| Formula | Symmetry | System | Theory | Elastic strain energy [meV per atom] | Applied uniaxial stress (σ > 0 for tension) [GPa] |
|---|---|---|---|---|---|
| FeCo8 | I4/mmm | +2% uniaxial strain along [100], other dimensions held | PET-OMat-S (machine-learned potential) | 4.159 | 5.890 |